Calculated properties

Calculations on Ca4CuP3 in P63/mmc with r2SCAN meta-GGA (remark: without LO-TO splitting) yield a highest optical phonon frequency at Γ of 321 1/cm.